The initial uptake of bis(ethylcyclopentadienyl)ruthenium after the inhibitor hexafluoroacetylacetone (enol) (100 Pa; a full layer wherever it stays) on bare TiN(100) surface relative to an amorphous Si3N4 surface with NH2 and NH densities of 4.3 and 4.3 nm⁻² (precursor at 10 Pa) was studied in transition-state theory on optB88-vdW//r2SCAN+rVV10 (no better than guessing on published processes) (remark: r2SCAN+rVV10 missed its lab check on sticking probabilities; first steps on ideal surfaces, not a film's selectivity; one patch of a glass that a learned potential made; the slab has a lower form; this approach missed its lab check on selectivity; uptake on TiN(100) may be too low), where its log₁₀ of the uptake selectivity ratio, TiN(100) over Si3N4, at 150 °C equals 0.8, its log₁₀ of the uptake selectivity ratio, TiN(100) over Si3N4, at 250 °C equals -0.3 and its log₁₀ of the uptake selectivity ratio, TiN(100) over Si3N4, at 350 °C equals -0.9.